First-principles data

[r2SCAN ΔSCF] low-density amorphous InGaZnO4 (4.75 g/cm³), O atom (neighbours Ga at 1.84 Å (which has 4 O), In at 2.10 Å (4 O), In at 2.15 Å (6 O); 2.65 Å from the defect) at an O vacancy (charge 0; the missing O was bonded to 1 In, 1 Ga and 2 Zn; nearest metals Zn at 2.1 Å, Ga at 2.2 Å, In at 2.3 Å, Zn at 2.4 Å and Zn at 3.0 Å) (remark: not checked against measurements; a learned potential made the glass): O 1s core-level shift (CLS) from the mean O binding energy in the pristine film = 0.09 eV
[r2SCAN ΔSCF] ordered Hf0.5Zr0.5O2 (Pc), O vacancy paired with H at an interstitial site (V_O–H_i), polar orthorhombic phase, Hf and Zr in alternate (001) planes, charge +1, on the O site with 2 Hf at 2.04 to 2.14 Å and 1 Zr at 2.17 Å, atom: O with 2 Hf at 2.10 to 2.31 Å and 2 Zr at 2.17 to 2.23 Å, 2.4 Å from the defect (remark: such values missed their lab check; the H fills the vacancy): O 1s core-level shift relative to the same site in the perfect crystal = 0.28 eV, O 1s core-level binding energy shift relative to the average over O sites in the perfect crystal = 0.50 eV, initial-state O 1s binding-energy shift with respect to the corresponding site in the pristine crystal = 0.32 eV, final-state contribution to the O 1s core-level shift relative to the same site in the perfect crystal = -0.04 eV
[HSE06 ΔSCF on HSE06+D3(BJ) geometries] amorphous Al2O3 layer on the SnO(001) substrate, O atom (bonded to 3 Al at 1.75 to 1.86 Å; 0.8 Å into the amorphous Al2O3 from the interface) in a stack (remark: atoms' shifts narrowly missed their lab check; one small model of the interface; includes this model's interface dipole): E_B − ⟨E_B⟩ for O 1s (average taken inside the SnO) = 1.43 eV
[r2SCAN ΔSCF on HSE06 geometries] amorphous HfO2/amorphous InGaZnO4 heterostructure, O atom (bonded to 1 O at 1.48 Å and 3 Hf at 2.18 to 2.66 Å; 5.3 Å from the defect's centre; 4.0 Å into the amorphous HfO2 from the interface) at an O vacancy with added 2 F (charge +2; 0.9 Å into the amorphous HfO2 from the interface) in a stack (remark: atoms' shifts narrowly missed their lab check; one small model of the interface; includes a wider rearrangement of the stack; atoms move off their sites; a final state kept from drawing electrons into an empty level): XPS binding-energy shift of O 1s from the same atom's defect-free value = 2.90 eV
[r2SCAN ΔSCF on HSE06 geometries] (001)Si/SiO2 structure, O atom (bonded to 1 H at 0.96 Å and 1 Si at 1.61 Å with an angle of 115°; 3.8 Å into the amorphous SiO2 from the interface) in a stack (remark: atoms' shifts narrowly missed their lab check; one small model of the interface): O 1s CLS vs. mean BE inside a-SiO2 = -0.13 eV
[HSE06 ΔSCF on r2SCAN+rVV10 geometries] amine-functionalized monoclinic HfO2(001) bearing 3.8 bridging NH2 and 3.8 bridging OH groups per square nanometer, O atom (bonded to H and C; donating an H bond to O) of intact adsorbed acetic acid, adsorption density 0.95 nm⁻² (remark: not checked against measurements; the surface is metastable, as it has a lower form; at best metastable, as a reacted form is lower; a bond of the surface opens): O 1s binding energy shift relative to O bonded to H and C in gas-phase AcOH = -2.82 eV
[r2SCAN ΔSCF on r2SCAN+rVV10 geometries] OH/H-terminated Si(100)-(2×1) (one of each per dimer, all OH on the same side of the dimer row), O atom (in a molecule with no bond to the surface; bonded to C; accepting an H bond from O) of intact adsorbed HCOOH, adsorption density 0.85 nm⁻² (remark: not checked against measurements; at best metastable, as a reacted form is lower; less sure, as electrons probably drifted into a level that the hole pulls down): ΔE_B(O 1s) relative to C-bonded O in HCOOH gas = -1.95 eV, electronic relaxation part of the oxygen 1s XPS shift, referenced to O attached to C in HCOOH vapour = -1.99 eV
[LAK ΔSCF on r2SCAN geometries] Ti3AlC(001)/m-HfO2(001)/Ti3AlC(001) MIM structure, O atom (bonded to 3 Hf at 2.04 to 2.21 Å; 3.1 Å from the defect's centre; 4.3 Å into the monoclinic HfO2(001) from the electrode's outer plane) at Al on Hf's site (2.8 Å into the monoclinic HfO2(001) from the electrode's outer plane) in a stack (remark: atoms' shifts narrowly missed their lab check; one small model of the interface; the stack's own moments are left out): XPS binding-energy shift of O 1s from the same atom's defect-free value = -0.33 eV